Simulation summary

Q: What does HISS give for a Si vacancy near the interface of SiO₂ on the polar faces of 4H-SiC (model 3) (3-C, 1-O bonded site 0.6 Å into 4H-SiC from interface 1, Si face (0001) against SiO₂) (remark: one site in one model; the defect moves or rebonds away from this site; includes a wider rearrangement of the stack; its rebonding leaves an atom further out short of a bond; a broken-symmetry spin state; the same calculation in HSE06 missed its lab check)?
A: The effective correlation energy U (charge +1) is 0.96 eV and the effective correlation energy U (charge 0) is 0.54 eV.